{"compound": "amorphous In-Ga-Zn-O (In:Ga:Zn = 1:1:4)", "system": "Zn atom (neighbours O at 1.87, 1.88 and 1.96 Å; nearest metal Zn at 2.86 Å; 2.35 Å from the defect) at an O vacancy (charge +2; the missing O was bonded to 1 Ga and 2 Zn; nearest metals Zn at 2.1 Å, Zn at 2.3 Å, Ga at 2.9 Å, Zn at 3.1 Å and Zn at 3.2 Å)", "method": "r2SCAN ΔSCF", "remark": "not checked against measurements; a learned potential made the glass; without the cell's charged background, about 0.2 eV higher per unit of positive charge", "core-level Zn 2p binding-energy shift (relative to its element's mean in the defect-free film) [eV]": 0.68}
{"compound": "amorphous In-Ga-Zn-O (In:Ga:Zn = 3:1:1)", "system": "Zn atom (neighbours O at 1.94, 1.98 and 2.08 Å; H at 1.61 Å; nearest metal Ga at 2.87 Å; 1.61 Å from the defect) at an O vacancy with one H 2.7 Å away (charge -1; as H on metal; the missing O was bonded to 2 In and 1 Ga; the metals nearest to the vacant site are In at 1.5 Å, Ga at 1.7 Å, In at 2.9 Å, Zn at 3.2 Å and In at 3.3 Å)", "method": "HSE06 ΔSCF on r2SCAN geometries", "remark": "not checked against measurements; a learned potential made the glass; metals trap two of the electrons, and in HSE06 such forms are almost never as stable as charge +1; includes a lasting rearrangement of the glass; without the cell's charged background, about 0.2 eV higher per unit of positive charge", "core-level Zn 2p binding-energy shift (relative to its element's mean in the defect-free film) [eV]": -0.22}
{"compound": "non-crystalline In-Zn oxide of metal composition In:Zn = 1:5", "system": "Zn atom (neighbours O at 1.89, 1.90, 1.91 and 2.26 Å; nearest metal Zn at 2.89 Å; 2.17 Å from the defect) at interstitial H (charge +1; as a hydroxyl; nearest metals Zn at 2.2 Å, Zn at 2.4 Å, Zn at 2.4 Å, Zn at 2.7 Å and In at 2.7 Å)", "method": "r2SCAN ΔSCF", "remark": "not checked against measurements; a learned potential made the glass; includes a lasting rearrangement of the glass; without the cell's charged background, about 0.2 eV higher per unit of positive charge", "core-level Zn 2p binding-energy shift (relative to its element's mean in the defect-free film) [eV]": 0.37}
{"compound": "reduced-density amorphous InGaZnO4 (ρ = 4.75 g cm⁻³)", "system": "metal atom (of those within 4 Å) whose 1s level changes most at an O vacancy (charge +2)", "method": "LAK ΔSCF on r2SCAN geometries", "remark": "not checked against measurements; a learned potential made the glass; without the cell's charged background, about 0.2 eV higher per unit of positive charge; some sites include a lasting rearrangement of the glass", "core-level Zn 2p binding-energy shift (relative to its element's mean in the defect-free film, mean over 14 sites where that is Zn) [eV]": 0.62, "core-level Zn 2p binding-energy shift (relative to its element's mean in the defect-free film, lowest of 14 sites where that is Zn) [eV]": -0.06, "core-level Zn 2p binding-energy shift (relative to its element's mean in the defect-free film, highest of 14 sites where that is Zn) [eV]": 1.61}